## triclinic As7 F48 N8 O16 Pt1 (space group P-1)
r²SCAN+rVV10 results
bulk modulus: 21 GPa

## orthorhombic N5 Na1 Ta3 (space group Cmcm), (1 1 0) surface plane
DFT-r2SCAN results
work function: 2.14 eV